Calculations on TlCuMnS2 in #9 (transition: Néel) with r2SCAN fit to orders, Monte Carlo yield a Néel temperature by the fit to orders of 358 K.